{"compound": "InP", "system": "carbon atom occupying a phosphorus lattice site (C_{P}), charge state -1", "method": "PBEsol (partly with r²SCAN force constants) + T-matrix", "remark": "not checked against measurements; the defect's scattering is probably a little low; a weak resonance can come from the cell's size", "phonon-scattering resonance frequency f_res [THz]": 2.8}
{"compound": "amorphous InZnO_x (In/Zn = 1/2)", "system": "O atom (bonded to 3 In and 1 Zn; 3.12 Å from the defect) at an O vacancy holding one H (charge +1; as H on metal; the missing O was bonded to 2 In and 2 Zn; nearest metals Zn at 1.9 Å, In at 2.1 Å, In at 2.3 Å, Zn at 2.9 Å and Zn at 3.5 Å)", "method": "r²SCAN", "remark": "not checked against measurements; a learned potential made the glass; without the cell's charged background, about 0.2 eV higher per unit of positive charge; with the core hole its sign may differ", "initial-state chemical shift of the O 1s binding energy from its mean in the defect-free film [eV]": 0.17, "ΔE_B(O 1s, initial state) with respect to the same site in the defect-free cell [eV]": 0.22}
{"compound": "InGaZnO4 quenched into the amorphous state at 3 K ps⁻¹", "system": "Zn atom (bonded to 5 O; 3.75 Å from the defect) at an O vacancy holding one H (charge -1; as H on metal; the missing O was bonded to 2 In, 1 Ga and 1 Zn; nearest metals Zn at 1.7 Å, Ga at 1.7 Å, In at 2.0 Å, In at 2.3 Å and Zn at 3.2 Å)", "method": "r²SCAN", "remark": "not checked against measurements; a learned potential made the glass; it may ionize in a larger cell; metals trap two of the electrons, and in HSE06 such forms are almost never as stable as charge +1; without the cell's charged background, about 0.2 eV higher per unit of positive charge; with the core hole its sign may differ", "initial-state chemical shift of the Zn 1s binding energy from its mean in the defect-free film [eV]": -0.22, "ΔE_B(Zn 1s, initial state) with respect to the same site in the defect-free cell [eV]": 0.05}
{"compound": "BuSH adsorbed on α-quartz SiO2(0001) with 9.7 geminal silanols per nm²", "system": "0.70 intact molecules per nm²", "method": "ωB97M-V//r²SCAN+rVV10", "remark": "the same calculation in r2SCAN+rVV10 missed its lab check", "adsorption energy, defined as E(adsorbate/surface) − E(surface) − E(free adsorbate) [eV]": -0.46}
{"compound": "isolated neutral He–Br atom pair", "system": "lowest potential curve found, separated-atom asymptote set to zero", "method": "scalar-relativistic PBE0", "remark": "not checked against measurements", "pair potential V(r) at r = 1.3 Å [eV]": 5.860, "pair potential V(r) at r = 1.4 Å [eV]": 4.142, "pair potential V(r) at r = 1.5 Å [eV]": 2.927, "pair potential V(r) at r = 1.6 Å [eV]": 2.065, "pair potential V(r) at r = 1.8 Å [eV]": 1.020, "pair potential V(r) at r = 2 Å [eV]": 0.495}
{"compound": "CH2C adsorbed on Co(0001)", "method": "rev-vdW-DF2", "shortest interfacial C–Co bond, adsorbate C to surface Co [Å]": 1.87, "C-C bond length of the adsorbed species [Å]": 1.39, "longest C-H bond length in the adsorbate [Å]": 1.10}
{"compound": "amorphous InGaZnO4 capped with amorphous SiO2", "system": "O atom (bonded to 1 Si at 1.60 Å and 1 In at 2.07 Å with an angle of 131°; 5.4 Å from the defect's centre; 0.1 Å into the amorphous InGaZnO4 from the interface) at an O vacancy with added N (charge -1; 0.9 Å into the amorphous InGaZnO4 from the interface) in a stack", "method": "r²SCAN ΔSCF on HSE06 geometries", "remark": "atoms' shifts narrowly missed their lab check; one small model of the interface", "O 1s binding energy shift relative to the average inside the defect-free amorphous InGaZnO4 [eV]": -0.14}
{"compound": "WSi2", "space_group": "I4/mmm", "system": "free-standing 0.45 nm thick (110) film, 2 atomic layers, 300 K, current along [1-10]", "method": "RPBE on rescaled r²SCAN geometries", "remark": "not checked against measurements", "ballistic-limit G/W (chemical potential shift Δμ = -0.2 eV) [G₀/nm]": 3.78, "ballistic-limit G/W (chemical potential shift Δμ = -0.1 eV) [G₀/nm]": 2.85, "ballistic-limit G/W (chemical potential shift Δμ = +0.1 eV) [G₀/nm]": 5.19, "ballistic-limit G/W (chemical potential shift Δμ = +0.2 eV) [G₀/nm]": 4.54}
{"compound": "the gas-phase dissociative electron attachment e⁻ + Ru(PF3)4 → Ru(PF3)3 + PF3⁻", "method": "B2GP-PLYP-D3(BJ)//ωB97X-D3(BJ)", "remark": "not checked against measurements; a ground state's spin is unsure", "E_th (thermochemical, 0 K) [eV]": 2.36}
{"compound": "CH3C(CH2)(CH3)N adsorbed on Al-terminated Al3Ta(110)", "method": "rev-vdW-DF2", "Bader net charge Q_ads [e]": -2.20, "Δφ on adsorption at 1.4 nm² per adsorbate [eV]": -0.10, "highest harmonic vibrational frequency of the adsorbate [cm-1]": 3006}
{"compound": "a-InGaZnO (In:Ga:Zn = 5:1:3)", "system": "O atom (bonded to 2 In, 1 Ga and 1 Zn; 3.39 Å from the defect) at interstitial H (charge -1; as a hydroxyl; nearest metals Zn at 2.4 Å, In at 2.6 Å, In at 2.7 Å, In at 2.7 Å and In at 2.8 Å)", "method": "r²SCAN", "remark": "such values missed their lab check; a learned potential made the glass; it may ionize in a larger cell; metals trap two of the electrons, and in HSE06 such forms are almost never as stable as charge +1", "nuclear quadrupole coupling constant C_Q of ¹⁷O [MHz]": 0.63, "electric field gradient asymmetry parameter": 0.27}
{"compound": "W_2/RuO2(110) (clean surface)", "system": "putative ground state, reactive adsorption included", "method": "RPBE", "remark": "the same calculation in r2SCAN+rVV10 missed its lab check; it reacts with the surface, and a lower structure may well be missing; the slab's magnetism may be an artefact", "average adatom–adatom binding energy per atom of the cluster, isolated-adatom reference (positive = attractive) [eV]": -0.43, "per-atom energy with the bulk metal as zero [eV]": -0.55, "E_b = (E_slab + n E_atom − E_cluster/slab)/n [eV]": 8.20}
{"compound": "the reaction N2* → 2 N* on Ni/Si-terminated NiSi(010) (axes b < a < c)", "method": "optB88-vdW//rev-vdW-DF2", "remark": "the same calculation in rev-vdW-DF2 missed its lab check; a much lower path may exist", "transition-state energy relative to the adsorbed reactant [eV]": 1.55, "apparent activation energy relative to the gas-phase reactant [eV]": 1.21}
{"compound": "CH3NCH2 adsorbate on Ni-terminated δ-Ni2Si(100) (lattice axes b < a < c)", "method": "rev-vdW-DF2", "zero-point energy change on adsorption (ΔZPE) [eV]": 0.07, "Bader net charge Q_ads [e]": 0.04, "Δφ on adsorption at 1.05 nm² per adsorbate [eV]": -1.02, "highest harmonic vibrational frequency of the adsorbate [cm-1]": 3086}
{"compound": "the reaction SiH3Cl* → SiH3* + Cl* on Mo/Si-terminated tetragonal MoSi2(110)", "method": "rev-vdW-DF2", "remark": "not checked against measurements", "ΔE of reaction with adsorbates at infinite separation [eV]": -0.11}
{"compound": "amorphous In-Ga-Zn oxide (In:Ga:Zn = 1:1:2)", "system": "O atom (bonded to 1 In, 1 Ga and 2 Zn; to 1 In, 2 Ga and 1 Zn without the defect; 3.96 Å from the defect) at interstitial H (charge -1; as a hydroxyl; nearest metals Zn at 2.4 Å, Zn at 2.5 Å, In at 2.7 Å, Zn at 2.8 Å and Zn at 3.3 Å)", "method": "LAK on r²SCAN geometries", "remark": "such values missed their lab check; a learned potential made the glass; metals trap two of the electrons, and in HSE06 such forms are almost never as stable as charge +1; includes a lasting rearrangement of the glass", "nuclear quadrupole coupling constant C_Q of ¹⁷O [MHz]": -2.22}
{"compound": "the gas-phase dissociative ionization e⁻ + Al(SiH3)2 → Al(SiH3)⁺ + SiH3 + 2 e⁻", "method": "B2GP-PLYP-D3(BJ)//ωB97X-D3(BJ)", "remark": "not checked against measurements", "E_th (thermochemical, 0 K) [eV]": 8.95}
{"compound": "aqueous oxidation of the Si-Si bond of SiH2(OH)-SiH2PH2 (a cluster model of phosphorus-doped silicon) by H2O2", "system": "3 additional explicit water molecules, 1 M etchant, stepwise oxidation, alternative to the lowest pathway found", "method": "DLPNO-CCSD(T)/CBS//B3LYP-D4 plus ωB97M-V/SMD solvation", "remark": "this method missed its lab check", "largest free energy barrier at 25 °C measured from the reactants or any preceding minimum [kJ mol⁻¹]": 106.4}
{"compound": "F-terminated β-Ga2O3(010) (11.6 F/nm²)", "system": "reaction Ga(OCH3)* + 2 F* → Ga vacancy + GaF2(OCH3)(g) at a top Ga atom (originally bonded to 3 F and 2 O), A = 1.37 nm² per surface cell", "method": "ωB97M-V//r²SCAN+rVV10", "remark": "not checked against measurements; the surface is metastable, as it has a lower form", "desorption energy of the volatile etch product [eV]": 5.32}
{"compound": "N2H4* decomposition to 2 NH2* on the (110) surface of molybdenum already carrying 1.7 cyclopentadienyl (Cp) groups per square nanometer", "system": "lateral cell area: 1.75 nm²", "method": "RPBE//rev-vdW-DF2", "remark": "the clean surface's cell may differ in width", "ΔE_TS relative to the clean surface (gas-phase reference for both) [eV]": 0.37}
{"compound": "GSF structure at u = ½ of 1/3[1-100] on the (0001) plane of hcp Ru0.917Ti0.083 (random alloy)", "system": "before any segregation", "method": "RPBE on r²SCAN geometries", "remark": "not checked against measurements", "generalized stacking fault energy [mJ/m²]": 745}
{"compound": "one Li atom on free-standing monolayer 1H-MoSe2 with O in place of one Se of the upper face", "system": "where it lands from above", "method": "r²SCAN+rVV10", "remark": "the spin state depends on the k-mesh", "Hirshfeld magnetic moment of Li [μB]": 0.00, "spin moment of the whole cell (N↑ − N↓) [μB]": 1}
{"compound": "β-Si3N4", "space_group": "P63/m", "system": "interstitial O next to interstitial O, charge -2, C1 symmetry", "method": "PBEsol at r²SCAN's lattice", "remark": "the defect has a further local mode, which wasn't calculated", "avg. O–Si separation (2 Si neighbours, O of the defect more distant from its closest Si) [Å]": 1.678, "smallest bond length r(O–Si) at the defect centre [Å]": 1.617, "N-N bond distance at the defect site [Å]": 1.431}
{"compound": "otherwise H-passivated Ge(001)-2×1 surface", "system": "reaction GeH4(g) → GeH3* + H* (dissociative adsorption; GeH3 goes to the Ge atom and H to the Sn atom) at the two atoms of one dimer (bare Ge and bare Sn), lateral cell area of 2.56 nm²", "method": "transition-state theory on HSE06-D3(BJ)//r²SCAN+rVV10 with a ωB97M-V cluster correction", "remark": "r2SCAN+rVV10 missed its lab check on barriers", "log10 of the reaction rate per free site in s⁻¹ from the gas at 1 Torr and 300 °C": -4.6, "log10 of the reaction rate per free site in s⁻¹ from the gas at 1 Torr and 400 °C": -3.5, "log10 of the reaction rate per free site in s⁻¹ from the gas at 1 Torr and 500 °C": -2.6, "log10(k/s⁻¹) from the adsorbed state at 300 °C": 1.4, "log10(k/s⁻¹) from the adsorbed state at 400 °C": 3.1, "log10(k/s⁻¹) from the adsorbed state at 500 °C": 4.3}
{"compound": "Au", "space_group": "Fm-3m", "system": "slip by 1/6[11-2] on (111), under 2% compressive biaxial strain in the plane", "method": "PBEsol on r²SCAN geometries", "remark": "not checked against measurements", "unstable stacking-fault energy, relaxed only along the normal [mJ/m²]": 46.3, "generalized stacking fault energy (GSFE) at the end of the slip path, relaxed only normal to the fault plane [mJ/m²]": 5.0}
{"compound": "atomic N overlayer on the mixed Sc/Si termination of ScSi(010) (axis convention c < a < b)", "system": "lateral cell area: 1.16 nm²", "method": "rev-vdW-DF2", "remark": "lies above a mixture of thinner and denser layers in rev-vdW-DF2", "Φ at 3.4 adsorbates per nm² [eV]": 3.67, "adsorbate Bader charge, averaged over the adlayer, at 3.4 adsorbates/nm² [e]": -1.94, "Φ at 5.2 adsorbates per nm² [eV]": 4.19, "adsorbate Bader charge, averaged over the adlayer, at 5.2 adsorbates/nm² [e]": -1.88}
{"compound": "HCl adsorbed at bare 4H-SiC (11-20)", "system": "coverage 0.93 per nm², reacted: split into Cl (on Si) and H (on C), 1 Cl-H bond opened", "method": "r²SCAN+rVV10", "remark": "this method missed its lab check; other products may be lower", "adsorption energy of the reacted state relative to the gas-phase molecule (negative if exothermic) [eV]": -3.34}
{"compound": "bixbyite In2O3", "space_group": "Ia-3", "system": "Hg on In's site, in its lowest form at each charge", "method": "HSE", "remark": "the supercell may bias an open shell's anisotropy; not checked against measurements", "ΔE_f (q = 0) at a hydrostatic volume change ΔV/V_0 = -1.5% [meV]": 72, "ΔE_f (q = 0) at a hydrostatic volume change ΔV/V_0 = +1.5% [meV]": -72, "formation energy relative to the unstrained crystal at -2% biaxial strain in the (001) plane, most stable orientation, defect charge 0 [meV]": 68, "formation energy relative to the unstrained crystal at +2% biaxial strain in the (001) plane, most stable orientation, defect charge 0 [meV]": -138, "ΔE_form (-1% strain, uniaxial stress ∥ [110], q = 0, most stable orientation) [meV]": -14, "ΔE_form (+1% strain, uniaxial stress ∥ [110], q = 0, most stable orientation) [meV]": -41}
{"compound": "amorphous InGaO_x (In/Ga = 2/1)", "system": "O atom (bonded to 3 In; 3.23 Å from the defect) at an O vacancy holding one H (charge -1; as H on metal; the missing O was bonded to 3 In and 1 Ga; nearest metals In at 1.7 Å, Ga at 2.2 Å, In at 2.2 Å, Ga at 2.5 Å and Ga at 3.5 Å)", "method": "HSE06 on r²SCAN geometries", "remark": "such values missed their lab check; a learned potential made the glass; metals trap two of the electrons, and in HSE06 such forms are almost never as stable as charge +1", "nuclear quadrupole coupling constant C_Q of ¹⁷O [MHz]": 5.33}
{"compound": "the reaction AlI3* + CuI* → AlI4* + Cu* on Al-terminated θ-CuAl2(001)", "method": "optB88-vdW//rev-vdW-DF2", "remark": "this method puts whole depositions too far uphill; an adsorbate has partly split; the surface itself rearranges", "ΔE of reaction with adsorbates at infinite separation [eV]": 0.22}
{"compound": "surface-bound SiF2I on PtSi (011) in the b < a < c axis setting, Si-terminated", "method": "optB88-vdW//rev-vdW-DF2", "remark": "the same calculation in rev-vdW-DF2 missed its lab check", "formation energy referenced to gas-phase HF, SiH4, HI and H2 [eV]": -4.33}
{"compound": "gas-phase dissociative ionization e⁻ + FeCpH → FeCp⁺ + H + 2 e⁻", "method": "PBE0-D3(BJ)//ωB97X-D3(BJ)", "remark": "not checked against measurements", "E_th (thermochemical, 0 K) [eV]": 9.63}